Task: estimate the r²SCAN result for PdPt7Cu4 in #164.
Answer: Pd 4d projected DOS at the Fermi level (states/eV per Pd atom) 1.45, Pt 5d projected DOS at the Fermi level (states/eV per Pt atom) 1.02 and Cu 3d projected DOS at the Fermi level (states/eV per Cu atom) 0.38

Q: What does r²SCAN give for ScTiCu4Ga2 in #123?
A: The reflection dip wavelength λ_dip is 530 nm and the reflectivity at the dip wavelength is 37 %.